DFT results

At the r2SCAN level, a Ga atom (bonded to 4 O at 1.81 to 1.88 Å) in amorphous InGaZnO4 (a-InGaZnO4) (defect-free, quenched sample 7) (remark: such values missed their lab check; a learned potential made the glass) shows a nuclear quadrupole coupling constant C_Q of ⁷¹Ga of 8.9 MHz and an electric-field-gradient (EFG) asymmetry η of 0.73.